[r²SCAN+rVV10] hexagonal ScIBr in P6₃mc: formation enthalpy = -1.52 eV/atom
[hybrid DFT (HSE06)] fluorite-type MnF₂: HSE06 band gap reduction on ferromagnetic spin alignment = 0.69 eV, HSE06 electronic gap with all magnetic moments aligned parallel = 4.62 eV
[DFT (PBE)] rhombohedral Ta₅WOs₃Cu in R3m: formation enthalpy = -0.21 eV/atom
[DFT (PBE)] cubic Y₂PdPb in Fm-3m: magnetic moment per atom = 0.00 Bohr magnetons per atom
[r²SCAN+D4] tetragonal Pt₄SeS₃ in P-4m2: volume = 19.2 Å³/atom
[DFT (r2SCAN)] CdThF6 in P21/m: density ρ = 7.29 g/cm³, decomposition energy (negative if stable) = 3 meV per atom, cohesive energy (E_coh) = 5.24 eV/atom
[DFT (PBE)] zinc-blende HgSe in F-43m, (100) surface: IP = 5.32 eV; vs expt.: HgSe (F-43m): ionisation energy 5.8 eV (photoelectric threshold)
[DFT (r2SCAN)] orthorhombic Hf₂Sn₂Se₅S in Pmn2₁: magnetic moment per atom = 0.00 Bohr magnetons per atom
[DFT (r2SCAN)] cubic LuWO₂ in Fm-3m: formation enthalpy = -1.00 eV/atom
[r²SCAN+U] MnV5O6 in Pmmm: formation enthalpy = -2.10 eV/atom
[DFT (PBE)] tetragonal Hf₂ZnGa in I4/mmm: shear modulus = 48 GPa, Young's modulus of elasticity = 127 GPa
[r²SCANh] ThNH in Pnma: computed bandgap = 3.27 eV
[r²SCAN+U] triclinic Li₄Fe₅(PO₄)₆ in P-1, element: Li: average binding energy of the Li atoms = 4.97 eV/atom, average open-circuit voltage (OCV) for full lithium removal = 4.97 V, volume change upon lithium uptake relative to the lithium-free structure = 1.7 %, energy above competing phases after complete Li removal = 118 meV per atom, average voltage for complete lithium deintercalation = 4.97 V
[r²SCAN+U+rVV10] CsMnBrCl3 in R3: bulk elastic modulus = 15 GPa
[DFT (r2SCAN)] orthorhombic Ga₃PSe₃ in C222₁: volume = 23.6 Å³/atom
[DFT (r2SCAN)] monoclinic CdSb in P2₁/c: density ρ = 6.21 g/cm³, decomposition energy (negative if stable) = 23 meV per atom, cohesive energy (E_coh) = 1.89 eV/atom; vs expt.: CdSb (Pbca): density 6.92 g/cm³ (300 K)
[r²SCAN+U] tetragonal Tl₂CuGaF₆ in I4/mmm, nonmagnetic calculation: formation enthalpy = -2.21 eV/atom
[hybrid DFT (HSE06)] tetragonal BaPdO₂ in P4/mmm: magnetic moment per atom = 0.00 Bohr magnetons per atom
[r²SCAN+U+rVV10] monoclinic RbMnO₂ in P2₁/m: density ρ = 4.66 g/cm³, decomposition energy (negative if stable) = 46 meV per atom
[DFT (r2SCAN)] ScFe4B8 in Immm (remark: the magnetic order is undecided): magnetic moment per atom = 0.00 Bohr magnetons per atom
[r²SCAN+rVV10] hexagonal Mn₂PtTe₃I₂ in P6₃/mmc: formation enthalpy = -0.58 eV/atom
[DFT (PBE)] V2SnC MAX phase in P63/mmc: shear modulus = 74 GPa, Young's modulus of elasticity = 187 GPa
[DFT (r2SCAN)] cubic ScMgRuCu in F-43m: formation enthalpy = -0.23 eV/atom
[DFT (PBE)] cubic Li₂MgTl in Fm-3m: density ρ = 5.17 g/cm³, decomposition energy (negative if stable) = 13 meV per atom, cohesive energy (E_coh) = 1.88 eV/atom, DOS at the Fermi level = 0.32 per eV per atom
[DFT (r2SCAN)] monoclinic BiCuF₆ in P2₁/c: highest magnetic moment on any atom = 1.17 μB, volume magnetization μ_0M = 0.00 T, E(lowest non-FM order) − E(FM) = -49 meV per magnetic atom
[r²SCAN+U] triclinic Li₂CrO₃ in P-1 (remark: the magnetic order is undecided): magnetic moment per atom = 0.33 Bohr magnetons per atom
[DFT (PBE)] FeIr3 in Pm-3m: density ρ = 18.93 g/cm³, decomposition energy (negative if stable) = 11 meV per atom, cohesive energy (E_coh) = 6.79 eV/atom, DOS at the Fermi level = 1.09 per eV per atom; vs expt.: density 19.3 g/cm³ (chengdeite, X-ray density)
[DFT (PBE)] rhombohedral K₄Au₇Ge₂ in R-3m: formation enthalpy = -0.36 eV/atom
[r²SCAN+rVV10] RbRh2As2 in I4/mmm: density ρ = 6.63 g/cm³, decomposition energy (negative if stable) = -124 meV per atom, cohesive energy (E_coh) = 4.41 eV/atom, DOS at the Fermi level = 0.29 per eV per atom
[DFT (r2SCAN)] cubic NaPt₄Bi in F-43m: magnetic moment per atom = 0.00 Bohr magnetons per atom
[r²SCAN+rVV10] LiZnSb in F-43m: bulk elastic modulus = 53 GPa
[DFT (r2SCAN)] trigonal Mn₃As₂ in P-3m1: computed bandgap = 0.00 eV